{"formula": "wollastonite (CaSiO3)", "sg": "P-1", "case": "(10-1) surface", "xc": "r²SCAN", "surface energy [J m⁻²]": 0.9}
{"formula": "Pd3 S4 Y1", "sg": "Pm-3n", "case": "(110) facet", "xc": "r²SCAN", "surface energy [J m⁻²]": 0.9}
{"formula": "A15 trichromium silicide", "case": "(210) facet", "xc": "r²SCAN", "surface energy [J m⁻²]": 2.5}
{"formula": "NbWMo", "sg": "Fmm2", "case": "(001) surface", "xc": "r²SCAN", "surface energy [J m⁻²]": 2.8}
{"formula": "Al3 Ge3 Y1", "sg": "P63mc", "case": "(0001) facet", "xc": "r²SCAN", "surface energy [J m⁻²]": 0.7}
{"formula": "B2 Fe5 Si1", "sg": "I4/mcm", "case": "(105) facet", "xc": "r²SCAN", "surface energy [J m⁻²]": 2.5}
{"formula": "BaZn2(BO3)2", "sg": "P212121", "case": "(011) surface", "xc": "r²SCAN", "remark": "perhaps lowered by a distortion", "surface energy [J m⁻²]": 0.8}
{"formula": "defect chalcopyrite HgGa2Te4", "sg": "I-4", "case": "(102) surface", "xc": "r²SCAN+rVV10", "surface energy [J m⁻²]": 0.5}
{"formula": "SnTe5", "sg": "P2/m", "case": "(111) surface", "xc": "r²SCAN+rVV10", "surface energy [J m⁻²]": 0.4}
{"formula": "tetragonal pentamolybdenum trisilicide", "sg": "I4/mcm", "case": "(111) facet", "xc": "r²SCAN", "surface energy [J m⁻²]": 2.6}
{"formula": "Al1 Nb1 Pd2", "sg": "Fm-3m", "case": "(331) facet", "xc": "r²SCAN", "surface energy [J m⁻²]": 1.8}
{"formula": "monoclinic dinitrogen tetraoxide", "case": "(110) facet", "xc": "r²SCAN+rVV10", "surface energy [J m⁻²]": 0.2}
{"formula": "Ir1 Zr4", "sg": "I4/m", "case": "(231) facet", "xc": "r²SCAN", "surface energy [J m⁻²]": 1.8}
{"formula": "Cs2NdP5O15", "sg": "Cc", "case": "(110) surface", "xc": "r²SCAN", "remark": "may be polar", "surface energy [J m⁻²]": 0.7}
{"formula": "O7 Pb2 Y2", "sg": "Fd-3m", "case": "(331) facet", "xc": "r²SCAN", "remark": "may be polar", "surface energy [J m⁻²]": 1.1}
{"formula": "Ni6 Ti7", "sg": "R-3m", "case": "(01-15) facet", "xc": "r²SCAN", "surface energy [J m⁻²]": 2.2}
{"formula": "O3 Sr2 Zn1", "sg": "C2/c", "case": "(10-1) facet", "xc": "r²SCAN", "surface energy [J m⁻²]": 0.7}
{"formula": "Ir1 La5 S4", "sg": "I4/m", "case": "(001) facet", "xc": "r²SCAN", "surface energy [J m⁻²]": 0.6}
{"formula": "Ag1 Cd2 In1 S4", "sg": "Cm", "case": "(11-1) facet", "xc": "r²SCAN", "surface energy [J m⁻²]": 0.4}
{"formula": "lead polonide", "sg": "Fm-3m", "case": "(100) facet", "xc": "r²SCAN", "surface energy [J m⁻²]": 0.2}
{"formula": "TaSb3O7", "sg": "P-1", "case": "(10-1) surface", "xc": "r²SCAN+rVV10", "surface energy [J m⁻²]": 0.4}
{"formula": "Sc3CrO6", "sg": "R-3", "case": "(11-23) surface", "xc": "r²SCAN", "surface energy [J m⁻²]": 1.5}
{"formula": "C2 Hf3 O1", "sg": "C2/m", "case": "(310) facet", "xc": "r²SCAN", "surface energy [J m⁻²]": 1.8}
{"formula": "Be1 Cd4 Te5", "sg": "I-4", "case": "(100) facet", "xc": "r²SCAN+rVV10", "surface energy [J m⁻²]": 0.5}
{"formula": "Ag1 Ga1 S3 Zn1", "sg": "P21", "case": "(001) facet", "xc": "r²SCAN+rVV10", "surface energy [J m⁻²]": 0.6}
{"formula": "Hg1 Mg2 O3", "sg": "P-3m1", "case": "(10-12) facet", "xc": "r²SCAN", "surface energy [J m⁻²]": 0.8}
{"formula": "PaPb3", "sg": "Pm-3m", "case": "(221) surface", "xc": "r²SCAN", "surface energy [J m⁻²]": 0.7}
{"formula": "wurtzite cadmium monosulfide", "sg": "P63mc", "case": "(21-30) facet", "xc": "r²SCAN+rVV10", "surface energy [J m⁻²]": 0.6}
{"formula": "BaAg2", "sg": "Imma", "case": "(10-12) surface", "xc": "r²SCAN", "surface energy [J m⁻²]": 0.6}
{"formula": "Fe2 Ge2 Th1", "sg": "I4/mmm", "case": "(001) facet", "xc": "r²SCAN", "surface energy [J m⁻²]": 1.4}
{"formula": "O1 Sc4 Zr1", "sg": "C2/c", "case": "(100) facet", "xc": "r²SCAN", "surface energy [J m⁻²]": 1.4}
{"formula": "Ga1 Na1 Te2", "sg": "I4/mcm", "case": "(100) facet", "xc": "r²SCAN+rVV10", "surface energy [J m⁻²]": 0.3}